DFT results

HSE06 run on HfTiNbGe (P4mm, tetragonal) finished: average volume per atom = 17.7 A^3/atom
PBEsol run on Ir₂AgZn₅ (I4/mmm, tetragonal), -0.5% [100] uniaxial strain finished: average volume per atom = 13.8 A^3/atom